{"formula": "rhombohedral C₂Sc₃", "sg": "R-3m", "xc": "r2SCAN", "atomic volume [Å³/atom]": 17}
{"formula": "tetragonal caesium azide", "sg": "I4/mcm", "xc": "r2SCAN+D3(BJ)-ATM", "atomic volume [Å³/atom]": 21}